DFT results

compound  case  functional  transition-state interatomic distance of the N–Al bond made in the reaction [angstrom]  transition-state interatomic distance of the H–N bond made in the reaction [angstrom]  TS bond length of the N–H bond that is cleaved [angstrom]  minimum possible magnitude of the imaginary frequency at the saddle point [cm⁻¹]
clean AlN(10-10)  reaction NH3(g) → NH2* + H* (dissociative adsorption; NH2 goes to the Al atom and H to the N atom) at two top atoms that face each other across a trough (bare Al and bare N), 1.23 nm² cell  r²SCAN+rVV10  1.92  1.33  1.31  1099